crystal & system & theory & remark & result \\
\hline
OH⁻-mediated Si–O bond scission in the SiO2 model cluster Si(OH)3-OSiH3 in water & 3 additional explicit H₂O, etchant at 1 mol L⁻¹, associative reaction path & PBE0-D3(BJ)/SMD//B3LYP-D4 & this method missed its lab check & Gibbs energy barrier at 25 °C (largest rise from the reactants or any minimum reached first) 64.0 kJ/mol; log10 of the Eyring rate per bond in s⁻¹ (25 °C, 1 mol/L of etchant) 1.6 \\
aqueous Ge–Ge bond scission in the Ge model cluster GeH(GeH3)F–GeH3 by HF & 3 additional explicit H₂O, etchant at 1 mol L⁻¹, alternative pathway (direct, no adduct) rather than the lowest found & ωB97M-V/SMD//B3LYP-D4 & this method missed its lab check; ωB97M-V's barriers for Ge and SiGe are far above those from measured etch rates & Gibbs energy barrier at 25 °C (largest rise from the reactants or any minimum reached first) 147.7 kJ/mol \\
reaction of HF2⁻ with the SiGe oxide model cluster SiF3-OGe(OH)3 in water that breaks the Si–O bond & 3 additional explicit H₂O, etchant at 1 mol L⁻¹, associative reaction path & LC-ωPBE-D3(BJ)/SMD//B3LYP-D4 & this method missed its lab check & Gibbs energy barrier at 25 °C (largest rise from the reactants or any minimum reached first) 28.3 kJ/mol; log10 of the Eyring rate per bond in s⁻¹ (25 °C, 1 mol/L of etchant) 7.8 \\
Ge–Si bond cleavage in GeH(SiH3)(OH)-SiH3 (a cluster model of SiGe) by HF in aqueous solution & 3 additional explicit H₂O, etchant at 1 mol L⁻¹, associative reaction path & LC-ωPBE-D3(BJ)/SMD//B3LYP-D4 & this method missed its lab check; ωB97M-V's barriers for Ge and SiGe are far above those from measured etch rates & Gibbs energy barrier at 25 °C (largest rise from the reactants or any minimum reached first) 167.8 kJ/mol; log10 of the Eyring rate per bond in s⁻¹ (25 °C, 1 mol/L of etchant) -16.6 \\
aqueous-phase hydrolysis of the Si-N linkage by H3O⁺ in the Si(NH2)3-NHCH3 cluster representing SiCN & microsolvated by 3 extra waters, 1 mol/L etchant, associative route, not the most favorable path found & ωB97M-V/C-PCM//B3LYP-D4 & this method missed its lab check; ωB97M-V's Si-N barriers are far below those from measured etch rates & Gibbs energy barrier at 25 °C (largest rise from the reactants or any minimum reached first) 35.4 kJ/mol \\
aqueous cleavage of the Si-O bond of SiF2-O in the ring SiF2O(SiH2O)3 (a cluster model of SiO2) by OH⁻ & 3 additional explicit H₂O, etchant at 1 mol L⁻¹, associative reaction path & LC-ωPBE-D3(BJ)/SMD//B3LYP-D4 & this method missed its lab check & Gibbs energy barrier at 25 °C (largest rise from the reactants or any minimum reached first) 67.7 kJ/mol; log10 of the Eyring rate per bond in s⁻¹ (25 °C, 1 mol/L of etchant) 0.9 \\
aqueous-phase Si–O bond scission by H3PO4 in the Si model cluster Si(SiH3)3-OH & 3 additional explicit water molecules, 1 M etchant, direct pathway without adduct formation & LC-ωPBE-D3(BJ)/SMD//B3LYP-D4 & this method missed its lab check & Gibbs energy barrier at 25 °C (largest rise from the reactants or any minimum reached first) 53.8 kJ/mol; log10 of the Eyring rate per bond in s⁻¹ (25 °C, 1 mol/L of etchant) 3.4 \\
aqueous oxidation of the Si-H bond of Si(SiH3)(PH2)(OH)-H (a cluster model of silicon with phosphorus) by peracetic acid & explicit solvation by 3 further H2O, 1 mol/L etchant, a pathway other than the lowest identified, oxidation proceeding in one step & LC-ωPBE-D3(BJ)/SMD//B3LYP-D4 & this method missed its lab check & Gibbs energy barrier at 25 °C (largest rise from the reactants or any minimum reached first) 150.9 kJ/mol \\